DFT results

Calculations on hexagonal BaAl2O4 [P6_3, #173] (temperature: 300, mass of: Al, mass: 69.7) with Boltzmann equation in r2SCAN, with Al's mass set to 69.7 yield a share of κ_lat due to interband phonon tunnelling at room temperature (r2SCAN, Boltzmann equation, mass substitution on one element) of 69.24 %, a four-phonon contribution to the total scattering rate of heat-carrying phonons at room temperature with one element's mass modified (BTE, r2SCAN) of 23.6 %, a mean free path above which phonons carry half of the heat at room temperature (Boltzmann transport equation, r²SCAN, altered mass for one element) of 0.9 nm, a r2SCAN phonon thermal conductivity in the a direction at room temperature from Boltzmann transport theory with one element's mass artificially altered of 0.92 W/(m K), a phonon thermal conductivity along the b axis at room temperature from r²SCAN Boltzmann transport calculations with the mass of one atomic species modified of 0.92 W/(m K) and a κL along c at room temperature (r2SCAN BTE, mass of one atomic species changed) of 1.69 W/(m K).
With DFT-PBEsol, we obtain for the (211) surface plane of RuSi2 [Cmce, #64] an E_surf of 2.00 J m⁻².
Calculations on BaHf(PO4)2 [C2/m] with TASK yield a calculated offset of the lowest direct gap above the band gap from the TASK meta-GGA of 0.02 eV.
With r2SCAN+rVV10, we obtain for Ti5Mo3 [C2/m, #12] (remark: the magnetic order is undecided) a largest local moment of 0.30 μ_B, a magnetisation μ0M of 0.00 T, a magnitude of the spin polarization at the Fermi level of 0.00 % and an E(lowest non-FM order) − E(FM) of -3 meV per magnetic atom.